First-principles data

Calculations on the Ni-V-Pt compound NiVPt [P4/nmm] (m/n superlattice, m = 1, n = 1) with DFT (PBEsol) yield a density of states within about 0.4 eV of the Fermi level of 1.131 states/eV per atom, a spin polarisation near the Fermi level of 25.48 % and a largest spin moment on one atom of 0.438 μB.
With rSCAN, we obtain for TaSiC2 [P6_3mc] (remark: doubtful: it includes the strain energy of another functional's geometry) a formation energy of 0.00 eV/atom.